DFT results

AsCu [P63/mmc], (10-10) slab by RPBE → RPBE adsorption energy of S 0.47 eV
Ag3Po2 [Pmma], (001) slab, slab: large by RPBE → RPBE adsorption energy of S 0.82 eV
AuCu4PdSb [I4/mmm], (001) slab, slab: large by RPBE → RPBE adsorption energy of S 0.25 eV
Ni2GeSi [P21/m] by RPBE (remark: −0.99 eV on another face) → RPBE adsorption energy of S -0.75 eV
Ag, (111) slab by RPBE → RPBE adsorption energy of S -0.17 eV